DFT results

discandium carbide (space group I41/amd) by r²SCAN+D3(BJ)-ATM -> formation energy from the elements -0.6 eV atom⁻¹
magnesium gallium selenide (space group Fd-3m) by MACE-MPA-0 (machine-learned potential) -> isotropic shear modulus μ (Hill approximation) 18.59 GPa, aggregate Young's modulus Y (VRH) 50.70 GPa, c11 70.09 GPa, c12 57.67 GPa, c44 37.15 GPa, isotropic Poisson ratio (VRH) 0.363
SnSi5 (space group Imm2), -1.5% strain applied along the [001] axis by B3PW91 -> theoretical E_g 1.3 eV
Zr2Mo (space group Fmmm) by PET-OMAD-S (machine-learned potential) -> mean atomic volume 20 A^3/atom
Ti4CN3 (space group I4/mmm) by PBEsol -> bulk modulus K 292 GPa
InGaO3 II by PBEsol -> isotropic shear modulus μ (Hill approximation) 76.26 GPa, aggregate Young's modulus Y (VRH) 201.3 GPa, c11 278.9 GPa, c12 152.6 GPa, c13 133.6 GPa
PrPt5 (space group Cmmm) by r2SCAN -> density of electronic states g(E) within roughly 0.4 eV on either side of the Fermi level 0.869 states/eV per atom, spin polarisation of the electronic states near the Fermi level 28.66 %, largest local magnetic moment (spin contribution) 1.959 μB
Ga4AlBP6 (space group P3m1) by r2SCAN -> cell length a 3.762 Å, unit-cell parameter c 18.51 Å, ρ 3.679 g/cm³, mean nearest-neighbor separation 2.260 Å